{"formula": "silver gold chloride AgAuCl4", "sg": "#15", "case": "lithium interstitial defect, in equilibrium with the host's decomposition products", "xc": "r2SCAN+rVV10 with HSE06 band edges", "remark": "further charges may be stable", "charge-state +1 formation energy (EF at the VB maximum) [eV]": -0.40, "charge-state -1 formation energy (EF at the VB maximum) [eV]": 2.79}
{"formula": "monoclinic HfO2", "case": "sulfur on the oxygen site next to lutetium on the hafnium site", "xc": "PBE0", "remark": "Lu_Hf–S_O(+7) may not be converged; the host may rearrange around Lu_Hf–S_O(+5); Lu_Hf–S_O(+5) may not be converged; a level of Lu_Hf–S_O may be missing", "(7+/5+) thermodynamic transition level above the valence band edge [eV]": 0.85}